Simulation summary

GGA-PBE gives MoN2Zr [#166] a DOS within ~0.2 eV of EF of 0.551 states/eV per atom.
GGA-PBEsol predicts that BeNi [Pm-3m] has a DOS within ~0.2 eV of EF of 0.471 states/eV per atom, an average vF of 4.286 10⁵ m/s, a direction-averaged Drude plasma frequency of 6.518 eV and an orientationally averaged ρλ figure of merit of 6.699 10⁻¹⁶ Ω m².
r²SCAN predicts that MoSe4Sn [#187] has a DOS within ~0.2 eV of EF of 0.240 states/eV per atom.
rSCAN predicts that CoFeNi2 [#65] (on the lattice of FeCoPt2) has a DOS within ~0.2 eV of EF of 0.683 states/eV per atom, an average vF of 4.124 10⁵ m/s, an electron spin polarization in an energy window around EF of -54.59 % and a largest single-site spin moment (m_max) of 3.254 Bohr magnetons.
revPBE predicts that PbSnPBi [R3m] has a DOS within ~0.2 eV of EF of 0.440 states/eV per atom and an average vF of 6.989 10⁵ m/s.
GGA-PBEsol gives HfZr [P-6m2] a DOS within ~0.2 eV of EF of 0.907 states/eV per atom.
GGA-PBEsol gives CN2NbW2 [#187] (-0.8% biaxial strain in the (0001) plane) a DOS within ~0.2 eV of EF of 0.290 states/eV per atom, a strain energy of 3.526 meV atom⁻¹ and a mean in-plane stress (negative in compression) of -6.695 GPa.
r2SCAN+rVV10 predicts that S2Se2SnW [#10] (at 2 GPa) has a DOS within ~0.2 eV of EF of 0.353 states/eV per atom.